DFT results

crystal & symmetry & system & functional & remark & heat of formation [eV atom⁻¹] & lab value \\
\hline
orthorhombic Ti3Cu6Al & Amm2, #38 & - & PBEsol & - & -0.2 & - \\
BaSr3Bi2S & I4mm & - & PET-OMat-S (machine-learned potential) & - & -1.2 & - \\
rhombohedral InGaSTe & R3m, #160 & 2D slab, thickness 1 layer & PET-MAD-S 1.6+D3(BJ) (machine-learned potential) & - & -0.5 & - \\
monoclinic AlYO3 & C2/m, #12 & - & HSE06 & - & -3.4 & AlYO3 (perovskite, Pnma): formation enthalpy -1813.4 kJ/mol (298 K) \\
rhombohedral CdPb3Ta4O14 & R-3m, #166 & - & HSE06 & - & -2.4 & - \\
HoPdBi & F-43m & - & PET-OMat-S (machine-learned potential) & - & -0.9 & - \\
tetragonal SrPtAgGa2 & P4/nmm, #129 & - & PBEsol & - & -0.6 & - \\
VSnO4 & I41md & - & r2SCAN & - & -2.2 & - \\
PdNiAuIn2 & P3m1 & - & r2SCAN & - & -0.3 & - \\
monoclinic Ni5Ge & C2/m, #12 & - & PET-OMat-S (machine-learned potential) & - & -0.2 & - \\
orthorhombic AgCu6 & Immm, #71 & - & LDA & doubtful: it includes the strain energy of another functional's geometry & 0.1 & - \\
monoclinic Ca2Ag3In2 & C2/m, #12 & - & SCAN+rVV10 & doubtful: it includes the strain energy of another functional's geometry & -0.4 & - \\
BeCd3Te3Se & R3m & - & r2SCAN-L & - & -0.5 & - \\
InGaSe2 & P3m1 & - & PBEsol+D3 & doubtful: it includes the strain energy of another functional's geometry & -0.5 & - \\
Mo5Se8Te2 & Cm & - & rVV10 & - & -0.5 & - \\
monoclinic ScAu8Ga2 & C2/m, #12 & - & HSE06 & doubtful: it includes the strain energy of another functional's geometry & -0.3 & - \\
tetragonal HfZrIr2Sb2 & P-42m, #111 & - & PBEsol & - & -0.7 & - \\
hexagonal Ba4Rh2AuZn & P-6m2, #187 & - & PET-OMat-S (machine-learned potential) & - & -0.3 & - \\
monoclinic ordered Rb0.4Na0.6Br & C2/m, #12 & - & r2SCAN & - & -2.0 & - \\
TaNb3Se3S3 & Pm & - & HSE06 & - & -1.1 & - \\
Fe2Ni & Pnma & - & BLYP & doubtful: it includes the strain energy of another functional's geometry & 0.0 & - \\
hexagonal Y3PtIn3Sn2 & P-62m, #189 & - & optPBE-vdW & doubtful: it includes the strain energy of another functional's geometry & -0.7 & - \\
Nb5Ge & Cmmm & - & LDA & doubtful: it includes the strain energy of another functional's geometry & -0.2 & - \\
Ba2Au6Tl5In & Pm & - & r2SCAN+D3(BJ)-ATM & - & -0.4 & - \\